PBEsol on HSE06 geometries run on ordered Hf₀.₅Zr₀.₅O₂ (Pc), strontium–yttrium complex (Sr_Hf–Y_Hf), polar orthorhombic phase, Hf and Zr in alternate (001) planes, charge 0, spin 1/2, about C1 symmetry, nucleus: Hf with 7 O at 1.96 to 2.25 Å, 3.14 Å from the atom with the most spin (remark: a lower, rearranged state exists) finished: N↑ − N↓ in the atom's Voronoi cell = -0.004 electrons
DD-PBE0 on HSE06 geometries run on 4H-silicon carbide (P6₃mc), gallium replacing silicon neighboring vanadium replacing silicon, 4H polytype, charge -1, spin 1/2, on the hexagonal site of Si and the quasi-cubic site of Si, about Cs symmetry, nucleus: V with 4 C at 1.92 to 1.98 Å, part of the defect and with the most spin finished: N↑ − N↓ in the atom's Voronoi cell = 0.985 electrons
PBEsol on HSE06 geometries run on monoclinic hafnium oxide (P2₁/c), magnesium–zirconium complex (Mg_Hf–Zr_Hf), charge -1, spin 1/2, about C1 symmetry, nucleus: Hf with 7 O at 2.04 to 2.23 Å, 2.23 Å from the atom with the most spin (remark: this charge is never the stable one) finished: N↑ − N↓ in the atom's Voronoi cell = -0.010 electrons
DD-PBE0 on HSE06 geometries run on zincblende gallium phosphide, platinum replacing gallium (Pt_Ga), charge +1, spin 1, about Cs symmetry, nucleus: Pt with 4 P at 2.31 to 2.34 Å, part of the defect and with the most spin (remark: the ground state is unsure) finished: N↑ − N↓ in the atom's Voronoi cell = 0.558 electrons
r²SCAN on HSE06 geometries run on cubic gallium arsenide, titanium in an interstitial position (Tiᵢ), charge +2, spin 1, about C3v symmetry, nucleus: Ga with 4 As at 2.44 to 2.46 Å, 6.21 Å from the atom with the most spin, mean of 3 alike finished: N↑ − N↓ in the atom's Voronoi cell = 0.001 electrons
DD-PBE0 on HSE06 geometries run on sapphire (alumina), hafnium–vacancy complex (Hf_Al–V_O), charge -2, spin 1/2, about C1 symmetry, nucleus: Hf with 5 O at 2.10 to 2.33 Å, part of the defect and with the most spin finished: N↑ − N↓ in the atom's Voronoi cell = 0.442 electrons
DD-PBE0 on HSE06 geometries run on diamond cubic Si (Fd-3m), S on Si's site next to Zn on Si's site, charge +1, spin 1/2, about Cs symmetry, nucleus: Si with 4 Si at 2.36 to 2.37 Å, 3.83 Å from the atom with the most spin, mean of 2 alike (remark: probably depends on the cell's size) finished: N↑ − N↓ in the atom's Voronoi cell = 0.027 electrons
PBEsol on HSE06 geometries run on quartz (silica) (P3₂21), carbon–hafnium complex (C_Si–Hf_Si), charge +1, spin 1/2, about C1 symmetry, nucleus: Si with 4 O at 1.61 to 1.62 Å, 3.94 Å from the atom with the most spin finished: N↑ − N↓ in the atom's Voronoi cell = 0.000 electrons
r²SCAN on HSE06 geometries run on m-zirconia, tantalum replacing zirconium (Ta_Zr), charge 0, spin 1/2, about C1 symmetry, nucleus: O with 1 Ta at 2.12 Å and 3 Zr at 2.16 to 2.27 Å, 2.12 Å from the atom with the most spin finished: N↑ − N↓ in the atom's Voronoi cell = 0.031 electrons
r²SCAN on HSE06 geometries run on beta-gallium oxide (C2/m), iron–silicon complex (Fe_Ga–Si_Ga), charge +1, spin 5/2, on the Ga site with 4 O at a mean 1.84 Å and the Ga site with 6 O at a mean 2.00 Å, about Cs symmetry, nucleus: Fe with 6 O at 1.95 to 2.12 Å, part of the defect and with the most spin finished: N↑ − N↓ in the atom's Voronoi cell = 4.204 electrons
r²SCAN on HSE06 geometries run on zinc-blende SiGe (F-43m), Ag on Si's site, an ordered alloy, charge 0, spin 1/2, about Cs symmetry, nucleus: Ge with 3 Si at 2.36 to 2.38 Å and 1 Ag at 2.47 Å, 4.09 Å from the atom with the most spin (remark: not the lowest state that a search found; not HSE06's ground state; may be spin-contaminated; sensitive to the k-mesh) finished: N↑ − N↓ in the atom's Voronoi cell = 0.132 electrons
HSE06 run on wurtzite aluminum nitride, oxygen–silicon complex (O_N–Si_Al), charge -1, spin 1/2, about Cs symmetry, nucleus: Si with 3 N at 1.83 to 1.96 Å, part of the defect and with the most spin finished: N↑ − N↓ in the atom's Voronoi cell = 0.264 electrons, integrated s spin density inside the atomic PAW sphere = -0.012 electrons, p-orbital spin population in the atom's PAW sphere = 0.059 electrons, integrated d spin density inside the atomic PAW sphere = 0.028 electrons
PBEsol on HSE06 geometries run on diamond-cubic germanium (Fd3̄m), substitutional copper dopant (Cu_Ge), at the measured lattice, charge -2, spin 1/2, about Cs symmetry, nucleus: Ge with 4 Ge at 2.44 to 2.46 Å, 6.0 Å from the atom with the most spin (remark: probably depends on the cell's size; sensitive to the k-mesh) finished: N↑ − N↓ in the atom's Voronoi cell = 0.016 electrons
r²SCAN on HSE06 geometries run on hexagonal lanthanum oxide, chromium replacing lanthanum (Cr_La), charge -1, spin 2, about C1 symmetry, nucleus: Cr with 4 O at 2.00 to 2.11 Å, part of the defect and with the most spin finished: N↑ − N↓ in the atom's Voronoi cell = 3.679 electrons